According to r²SCAN on r²SCAN+rVV10 geometries, the reaction Y-O + H2O → Y-OH + H-O of one molecule with one Y-O bond in Y2Si2O7 (amorphous) (one typical site with d(Y–O) = 2.37 Å, CN(attacked Y) = 7 O, CN(leaving O) = 1 Si + 2 Y, angles at O = 87° and 129° to this bond) (remark: barely checked against measurements; a learned potential made the glass; other bonds change too; probably about 0.2 eV too low, to judge by coupled cluster on molecules; the search is unsure in glasses with a metal; next to no barrier is left with zero-point energy; the attacked bond doesn't fully break) has an activation barrier ΔE‡ referenced to the molecule's most stable precursor state at the bond of 0.05 eV.
According to HSE06-D3(BJ)//r²SCAN+rVV10 with a ωB97M-V cluster correction, the etch step (*O)3Si(CH3) + HF(g) + HF(g) → (*O)2SiF(CH3) + *OH + HF(g) (HF breaking the Si-O back bond, with a second HF as the proton's relay) on amorphous SiO2 with 4.1 Si-CH3 per nm² (at the Si that starts bonded to O at 1.61, O at 1.64, O at 1.66 and C at 1.84 Å, whose 1.66 Å bond breaks, 1.45 nm² cell) (remark: r2SCAN+rVV10 missed its lab check on barriers; may include the release of crowding strain; one patch of a glass that a learned potential made; one site of one small amorphous model) has a barrier height ΔE‡ above the adsorbed pre-reaction complex of 1.14 eV, a ΔE‡ measured from the separated reactants of 0.30 eV and a transition-state energy relative to the adsorbed products of 2.22 eV.
According to r²SCAN+rVV10, the reaction ZnEt2 → ZnEt* + Et* (ZnEt2 = diethylzinc) on OH-terminated amorphous Al2O3 (7.2 OH nm⁻²) (slab cell with a surface area of 1.11 nm²) (remark: this method missed its lab check on barriers; a higher saddle may lie on the way; a lower path may exist; one patch of a glass that a learned potential made; other bonds change too; the slab has a lower form) has a barrier height measured from the adsorbed state of 1.21 eV and a transition-state energy referenced to the reactants at infinite separation of 0.09 eV.
At the HSE06-D3(BJ)//r²SCAN+rVV10 level, the reaction BCl3(g) → BCl2* + Cl* (dissociative adsorption) at the two atoms of one dimer (bare Si and bare Si) on silicon (001)-2x1 passivated with chlorine except at the sites involved (lateral cell size 2.36 nm²) (remark: r2SCAN+rVV10 missed its lab check on barriers; a barrierless path may exist) shows an intrinsic activation energy (adsorbed state to transition state) of 0.09 eV, an E(TS) − E(separated reactants) of -0.32 eV, an Ea,rev of 2.03 eV and an overall barrier height, max(Ej − Ei) over all states i and later states j of 0.09 eV.
At the rev-vdW-DF2//r²SCAN+rVV10 level, the reaction GeH4 → GeH3* + H* on clean p(2×2)-reconstructed Ge(100) surface with asymmetric dimers (slab cell with a surface area of 1.28 nm²) (remark: r2SCAN+rVV10 missed its lab check on barriers; a lower path may exist) shows a barrier height measured from the adsorbed state of 0.59 eV and a transition-state energy referenced to the reactants at infinite separation of 0.30 eV.
At the r²SCAN+rVV10 level, the reaction NH2* + BuCCH → C6H9* + NH3 (BuCCH = 1-hexyne) on a-Si3N4 slab terminated by NH2 (4.3 nm⁻²) and NH (4.3 nm⁻²) (slab cell with a surface area of 1.16 nm²) (remark: this method missed its lab check on barriers; its edge-sharing tetrahedra may be unusually reactive; one patch of a glass that a learned potential made; the slab has a lower form) shows a barrier height measured from the adsorbed state of 1.96 eV and a transition-state energy referenced to the reactants at infinite separation of 1.17 eV.
According to r²SCAN+rVV10, the reaction Si-H* + Ge2H6 → Si-GeH2(GeH3)* + H2 on Si0.5Ge0.5(100)-(2×1), with one H on each dimer atom (1.22 nm² cell) (remark: this method missed its lab check on barriers; one random arrangement of the alloy) has a barrier height measured from the adsorbed state of 2.21 eV and a transition-state energy referenced to the reactants at infinite separation of 1.84 eV.
According to r²SCAN+rVV10, the reaction C3H8(g) → CH(CH3)2* + H* (dissociative adsorption; CH(CH3)2 goes to the Si atom and H to the C atom) at an atom of a step's edge and the lower terrace's nearest (bare C and bare Si) on otherwise H-passivated 4H-SiC(0001) surface with bilayer-high steps (lateral cell area of 2.62 nm²) (remark: this method missed its lab check on barriers) has a ΔE‡ (from the adsorbed state) of 0.66 eV, an apparent barrier referenced to separated reactants of 0.34 eV, an Ea,rev of 2.61 eV and an energetic span δE, max(Ej − Ei) with state j after state i of 0.66 eV.
According to r²SCAN+rVV10, the reaction P-O + NH3 → P-NH2 + H-O of one molecule with one P-O bond in BPSG oxide with atomic ratios B/Si = 3/14 and P/Si = 2/14 (simulation cell Si28B6P4O75) (at one 1.58 Å bond picked for a low transition state and for a low product, with the attacked P bonded to 4 O, and the leaving O to 1 P and 1 Si at an angle of 122° to the bond) (remark: barely checked against measurements; the glass is a bond-switching model; other bonds change too; probably about 0.2 eV too low, to judge by coupled cluster on molecules; includes the molecule's move from another atom, where it may react more easily) has an activation barrier ΔE‡ referenced to the molecule's most stable precursor state at the bond of 1.94 eV.
According to rev-vdW-DF2//r²SCAN+rVV10, the reaction CH3* + H* → CH4(g) (recombinative desorption) at two bonded surface atoms (Al-CH3 and N-H) on otherwise clean GaN(10-10) (1.32 nm² cell) (remark: r2SCAN+rVV10 missed its lab check on barriers) has an activation energy of 1.86 eV.
According to HSE06-D3(BJ)//r²SCAN+rVV10, the ligand transfer F* + HCl → Cl* + HF, which hands Cl to a top In atom (originally bonded to 3 O and 3 F) on bixbyite-structure In2O3(111) fluorinated to 3.4 F per nm² (A = 1.78 nm² per surface cell) (remark: r2SCAN+rVV10 missed its lab check on barriers; a barrierless path may exist) has a barrier height measured from the adsorbed state of 0.34 eV, an energy of the TS referenced to the separated reactants of 0.11 eV, an ETS − E_products(ads) of 1.68 eV and a maximum energy climb along the path through desorption, from any state to a later one of 1.00 eV.
According to optB88-vdW//r²SCAN+rVV10, the reaction Ru(C6H6)(chd) → Ru(chd)* + C6H6* (Ru(C6H6)(chd) = (benzene)(1,3-cyclohexadiene)ruthenium) at a full inhibitor layer of acetic acid (bound by AcOH → C2H3O2* + ½ H2; 5.6 per nm²), less one molecule per cell, on clean (100)-oriented TiN surface (slab cell with a surface area of 1.78 nm²) (remark: not checked against measurements; from a constrained structure, not a true saddle; its electronic state is in doubt) has a barrier height measured from the adsorbed state of 0.75 eV.
At the rev-vdW-DF2//r²SCAN+rVV10 level, the etch step (*N)2(*NH)GaCl → the surface without it + GaCl(g) (GaCl leaving; once the site has reacted with 1 HCl) on uncovered GaN (10-10) crystal face (0.99 nm² slab model) (remark: not checked against measurements; a higher saddle may lie on the way; a spin crossing wasn't calculated; it's only for a move to another site; the saddle covers only part of the step; the saddle may be that of another motion) shows an activation energy of 3.30 eV, a transition-state energy relative to the adsorbed products of 0.10 eV and an overall activation barrier including desorption (largest uphill energy difference from any state to a later one) of 5.93 eV.
At the RPBE//r²SCAN+rVV10 level, the etch step *W + *F → WF(g) (the W is an adatom, and takes F from the terrace) on W(110) with 0.9 F per nm² on its terrace (1.13 nm² cell) (remark: not checked against measurements; a higher saddle may lie on the way; the saddle may be that of another motion) shows an activation energy of 0.24 eV.
According to ωB97M-V//r²SCAN+rVV10, the ligand transfer F* + Si(CH3)4 → CH3* + SiF(CH3)3, which hands CH3 to a top Zr atom (originally bonded to 5 F and 3 O) on F-covered monoclinic ZrO2(-111), 18.0 F atoms/nm² (A = 1.33 nm² per surface cell) (remark: r2SCAN+rVV10 missed its lab check on barriers; a higher saddle may lie on the way; a lower path may exist; other bonds change too; the starting site has a lower form; the surface is metastable, as it has a lower form) has a barrier height measured from the adsorbed state of 1.49 eV, an energy of the TS referenced to the separated reactants of 1.06 eV and an ETS − E_products(ads) of 1.02 eV.
At the rev-vdW-DF2//r²SCAN+rVV10 level, the reaction C5H5* + H* → CpH (ligand's removal by adsorbed hydrogen; following CpH → C5H5* + H*) on clean (0001) surface of Ru (lateral cell area of 1.01 nm²) (remark: not checked against measurements) shows an activation energy of 0.83 eV, a barrier for the back reaction of the adsorbed products of 0.23 eV and an overall barrier height, largest energy difference between any state and a later, higher one, counting desorption of 2.90 eV.
At the r²SCAN+rVV10 level, the etch step HCl(g) → Cl (on 3 Nb) + H (on 3 Nb) (HCl breaking its H-Cl bond) on adsorbate-free Nb(110) (A = 1.23 nm² per surface cell) (remark: not checked against measurements; no saddle was found) shows a forward activation energy, relative to the initial state (IS) of 0.00 eV.